DFT results

We ran optB88-vdW//rev-vdW-DF2 on Ir(MeCp)(cod) adsorbed on Ir(111) precovered with 7.4 O per nm² (1.61 nm² cell, cod: 1,5-cyclooctadiene) (remark: the same calculation in rev-vdW-DF2 missed its lab check on clean surfaces; includes a transfer of charge that depends on the cell, and is probably overstated; it binds differently on the clean surface) and found that its change in adsorption energy from the clean surface (positive if weaker) is -0.15 eV.
We ran RPBE//rev-vdW-DF2 on CH3CHI adsorbed on Ru(0001) precovered with 3.1 Me-amd per nm² (1.59 nm² cell, Me-amd: N,N'-dimethylacetamidinate) (remark: the same calculation in rev-vdW-DF2 missed its lab check on clean surfaces; the clean surface's cell may differ in width) and found that its change in adsorption energy from the clean surface (positive if weaker) is 1.75 eV.
We ran optB88-vdW//rev-vdW-DF2 on CHOH adsorbed on Mo(110) precovered with 1.1 PhMe per nm² (simulation cell of 1.75 nm² in the surface plane) (remark: the same calculation in rev-vdW-DF2 missed its lab check on clean surfaces; an adsorbed state may be short-lived; the clean surface's cell may differ in width) and found that its change in adsorption energy from the clean surface (positive if weaker) is 0.13 eV.